Calculated properties

Crystal & Symmetry & Functional & Result \\
\hline
Ca4ZnIn & C2/c & r2SCAN meta-GGA & volume 31.7 A^3/atom \\
Zr$_{6}$NS & R32, No. 155 & r2SCAN meta-GGA & ⟨q$_{Bader}$⟩(Zr) 0.67 e; ⟨q$_{Bader}$⟩(N) -2.02 e; ⟨q$_{Bader}$⟩(S) -2.01 e \\
TlBi$_{4}$F$_{13}$ (thallium bismuth fluoride) & I$\bar{4}$, No. 82 & r2SCAN meta-GGA & calculated min. direct gap (incl. SOC) 4.09 eV \\
Sr$_{2}$Ni$_{3}$Ge$_{2}$ (strontium nickel germanide) & Pmma, No. 51 & r2SCAN meta-GGA & ΔE$_{f}$ -0.43 eV atom⁻¹ \\
Hf$_{2}$NbSe$_{6}$ (hafnium niobium selenide) & C2/m, No. 12 & r2SCAN+rVV10 & occupation n_5d per Hf atom 2.7; occupation n_4d per Nb atom 3.9; occupation n_4p per Se atom 4.4; Se 4p-band center vs. E$_{F}$ (occupied states) -3.23 eV \\
Rb$_{2}$NaInH$_{6}$ (rubidium sodium indium hydride) & Fm$\bar{3}$m, No. 225 & r2SCAN meta-GGA & energy separation ΔE to the next valence band 1.24 eV \\
intermetallic ZrTaCr & Imma, No. 74 & r2SCAN meta-GGA & stiffness coefficient c$_{44}$ 55.1 GPa; stiffness coefficient c$_{55}$ 36.0 GPa; stiffness coefficient c$_{66}$ 46.4 GPa \\
intermetallic IrIn & C2/m, No. 12 & r2SCAN meta-GGA & ε″ (interband, 3 eV) 10; ε″ (interband, 5 eV) 8.4 \\